Calculated properties

* orthorhombic Pca2_1 ZrO₂ with Y and Sc on 6.25% and 6.25% of the cation sites and compensating V_O on 3.12% of the O sites, stress-free, one quasi-random Zr28Y2Sc2O62 cell, uniform polarization reversal through the tetragonal structure: HSE06 on r²SCAN+rVV10 geometries (remark: not checked against measurements; a more distorted form of the stress-free polar phase is lower; the tetragonal structure is distorted; the reversed state isn't stable) activation energy to reach the tetragonal phase 22.0 meV per formula unit
* polar orthorhombic Hf₀.₅Zr₀.₅O₂ (space group 29) with cation-site Dy at 18.8% and compensating O vacancies on 4.69% of the O sublattice, stress-free, one quasi-random Hf13Zr13Dy6O61 cell, uniform polarization reversal through the tetragonal structure: r²SCAN+rVV10 (remark: not checked against measurements; the polar phase is strongly distorted; a more distorted form of the stress-free polar phase is lower; the tetragonal structure is distorted; the reversed state isn't stable) activation energy to reach the tetragonal phase 5.7 meV per formula unit
* orthorhombic Pca2_1 ZrO₂ with La and Ge on 12.5% and 6.25% of the cation sites and compensating V_O on 3.12% of the O sites, stress-free, one quasi-random Zr26La4Ge2O62 cell, uniform polarization reversal through the tetragonal structure: HSE06 on r²SCAN+rVV10 geometries (remark: not checked against measurements; the polar phase is strongly distorted; a more distorted form of the stress-free polar phase is lower; the tetragonal structure is distorted; the reversed state isn't stable) activation energy to reach the tetragonal phase 12.1 meV per formula unit
* polar orthorhombic (Pca21) Hf0.5Zr0.5O2 with Gd on 12.5% of the cation sites, Ti on 6.25% of the cation sites and compensating vacancies on 3.12% of the O sites, stress-free, one quasi-random Hf13Zr13Gd4Ti2O62 cell, uniform polarization reversal through the tetragonal structure: r²SCAN+rVV10 (remark: not checked against measurements; the polar phase is strongly distorted; the tetragonal structure is distorted; the reversed state isn't stable) activation energy to reach the tetragonal phase 32.0 meV per formula unit